Calculated properties

diamond cubic Si, F–C defect pair (F$_\text{i}$–C$_\text{i}$), charge 0, spin 1/2, about Cs symmetry, nucleus: Si with 1 F at 1.66 Å, 1 C at 1.79 Å and 2 Si at 2.31 Å, 1.79 Å from the atom with the most spin
functional: DD-PBE0 on HSE06 geometries
remark: sensitive to the k-mesh
spin-up minus spin-down electron count in the atom's Voronoi cell: 0.014 electrons